First-principles data

| Formula | Symmetry | Case | Method | Result |
|---|---|---|---|---|
| tetragonal MnCu2SiSe4 | I-42m, no. 121 | +0.8% (001) biaxial strain | SevenNet-0 (machine-learned potential) | elastic strain energy 0.495 meV/atom; direction-averaged in-plane stress σip (positive for tension) 0.453 GPa |
| orthorhombic Al2GaAs2Sb | Imm2, no. 44 | +2.4% (010) biaxial strain | r2SCAN | lowest ω_opt(Γ) (< 0 if imaginary) 79.37 cm^-1; directionally averaged lattice thermal conductivity κL at room temperature 30.22 W/(m K); directionally averaged lattice thermal conductivity at room temperature without isotope scattering 30.78 W/(m K) |
| tetragonal Al2RhTi | P4/mmm, no. 123 | - | PBEsol | enthalpy of formation -0.72 eV atom⁻¹ |
| hexagonal Ga4ZnSr | P6/mmm, no. 191 | - | AM05 | enthalpy of formation -0.26 eV atom⁻¹ |